{"compound": "Sc5S7", "space_group": "#12", "system": "selenium substituting for sulfur (Se_S) (site 4 of 4), sublattice concentration 1/21", "method": "LDA", "remark": "doubtful: it includes the strain energy of another functional's geometry", "substitution energy [eV]": 0.71}
{"compound": "RbMnI3", "space_group": "P63/mmc", "system": "Cu substituting for Mn, 1 in 6", "method": "r2SCAN", "substitution energy [eV]": 2.42}
{"compound": "Au2In", "space_group": "#139", "system": "nickel substituting for gold (Ni_Au), sublattice concentration 1/18", "method": "SevenNet-0 (machine-learned potential)", "substitution energy [eV]": 0.37}
{"compound": "TiNbC", "space_group": "R3m", "system": "P substituting for C (site 2 of 2), 1 in 8", "method": "mBEEF", "remark": "doubtful: it includes the strain energy of another functional's geometry", "substitution energy [eV]": 1.03}